At the r²SCAN level, cubic Ba3SbCl3 [Pm-3m, cubic] shows a high-frequency dielectric constant ε_∞ (r2SCAN) of 4.29.
According to r²SCAN, triclinic Sb3AsO2S4 [P1, triclinic] has a high-frequency dielectric constant ε_∞ (r2SCAN) of 7.31.